DFT results

HSE06 + spin-orbit coupling gives Sc2S3 [Fddd] an intrinsic Seebeck coefficient at 900 K with DOS scattering of -377 μV/K.